compound; space group; theory; aggregate compressional wave velocity V_P [km s⁻¹]; transverse elastic wave velocity in the polycrystal [km s⁻¹]; Debye temperature Θ_D from the average sound velocity [K]; experimental value
GeMg2O6Ti; #146; GGA-PBEsol; 8.197; 4.523; 696.5; -
CsKSe (cesium potassium selenide); #216; SevenNet-0 (machine-learned potential); 2.507; 1.155; 108.3; -
Zn4TeS2Se; Pm; GGA-PBEsol; 4.575; 2.421; 287.1; -
rock-salt ScN; Fm-3m; GGA-PBE; 9.765; 6.033; 877.0; Debye temperature 721 K